Computed values

Within MACE-MPA-0+D3(BJ) (machine-learned potential), BeHg3SeTe3 (Amm2, #38) is found to have an E_form of -0.13 eV/atom.
Within LDA, CoRu5Sn6 (C2/m, #12) (ε_biax = +2.4% in the (001) plane) is found to have a theoretical electronic band gap of 0.00 eV.
Within HSE06, PtReS3Se (P3m1, #156) (same cell size and shape as TaPtS3Se) is found to have a DOS near EF (about ±0.2 eV) of 0.193 states/eV per atom, a spin polarisation in the vicinity of the Fermi level of 86.36 % and a maximum local spin moment of 0.601 Bohr magnetons.
Within SevenNet-l3i5 (machine-learned potential), F6GeRh (R-3, #148) is found to have a softest optical mode frequency at q = 0 (negative if unstable) of 138.3 cm-1.
Within HSE06, Al8P5As3 (Amm2) is found to have a theoretical direct band gap of 2.123 eV, a harmonic mean of the directional hole effective masses of 0.317 m0, an arithmetic mean of the Voigt and Reuss shear moduli of 48.44 GPa, a Hill Young's modulus EH of 122.1 GPa, a νH of 0.260 and an empirical-model Hv of 7.314 GPa.
Within GW (G0W0@r2SCAN), Sr3Sc2O6 (I4/mmm) is found to have a theoretical electronic band gap of 4.07 eV.
MnNNi2Pt (P4/mmm, #123) (spin spiral, turn angle 120°) was studied in LDA, where its theoretical electronic band gap equals 0.00 eV.
Ge6Ir6U (P6/mmm, #191) was studied in SevenNet-l3i5 (machine-learned potential) (remark: not the ground state), where its E_form equals -0.31 eV/atom.
Within MACE-MPA-0 (machine-learned potential), AgCa2In4Pd3 (P-4m2, #115) is found to have a second-order elastic constant C44 of 10.63 GPa and a νH of 0.443.
platinum(II,IV) oxide (Pm-3n, #223) (-1% axial strain in the [001] direction) was studied in SevenNet-l3i5 (machine-learned potential), where its strain energy Es equals 0.752 meV/atom and its applied uniaxial stress (σ > 0 for tension) equals -1.853 GPa.
Within r2SCAN, Sr4AuCu3 (Pmm2) is found to have a mass density of 5.351 g/cm³, a mean nearest-neighbour distance of 2.884 Å, a lattice parameter a of 4.426 Å, a lattice constant b of 4.483 Å, a c of 11.54 Å and a mean distance between the strontium site and the 7 closest atoms of 3.289 Å.
Lu6TeO12 (R-3) was studied in PBEsol, where its harmonic mean of the directional hole effective masses equals 2.100 m0, its arithmetic mean of the Voigt and Reuss shear moduli equals 76.24 GPa, its Hill Young's modulus EH equals 197.4 GPa, its second-order elastic constant C11 equals 257.9 GPa and its second-order elastic constant C12 equals 126.9 GPa.
Mg2CdZnTe4 (Cm) was studied in r2SCAN, where its theoretical electronic band gap equals 1.83 eV.
Within r2SCAN, AgPd2Sr2 (C2/c, #15) is found to have a polycrystalline transverse sound velocity of 1.763 km/s and a Debye temperature ΘD from the average sound velocity of 202.9 K.
Within r2SCAN+D3(BJ), Sc2In2SeS5 (Cm) is found to have an E_form of -1.46 eV/atom.
Within PET-MAD-S 1.6 (machine-learned potential), Ag3BiSe4 (P-43m, #215) is found to have an arithmetic mean of the Voigt and Reuss shear moduli of 7.28 GPa, a Hill Young's modulus EH of 20.70 GPa, a second-order elastic constant C11 of 50.13 GPa, a second-order elastic constant C12 of 41.59 GPa, a second-order elastic constant C44 of 10.40 GPa and a νH of 0.422.
Within HSE06, H2Mn2O3 (P-3m1, #164) (remark: not the ground state) is found to have a magnetic moment per atom of 1.43 μ_B/atom.
Within BEEF-vdW, Ba2Fe3O8Y (P4/mmm, #123) (ε_biax = -2.25% in the (100) plane) is found to have a magnetic moment per atom of 0.88 μ_B/atom.
Within LDA, CdGeLi2Se2Te2 (Ama2, #40) (remark: doubtful: it includes the strain energy of another functional's geometry) is found to have a total energy with respect to the Fmm2-ordered phase of 97.08 meV/atom.
Within r2SCAN, NiPdSi2 (Pmc21, #26) is found to have a mean atomic volume of 13.3 A^3/atom.
Within HSE06, B2CaS4 (I4/m, #87) is found to have an effective mass of electrons of 0.51 m0.
PdS6Ta2 (C2/m, #12) (ε_biax = +1% in the (100) plane) was studied in r2SCAN+D3(BJ), where its strain energy Es equals 1.530 meV/atom and its mean in-plane normal stress in the tension-positive convention equals 1.355 GPa.
Within HSE06+D3(BJ), C2H6Cd (P21/c, #14) (remark: doubtful) is found to have an effective mass of electrons of 1.31 m0.
AgIn3Ni8 (R3m, #160) (ε_biax = +1% in the (10-10) plane) was studied in PBEsol, where its mean atomic volume equals 13.3 A^3/atom.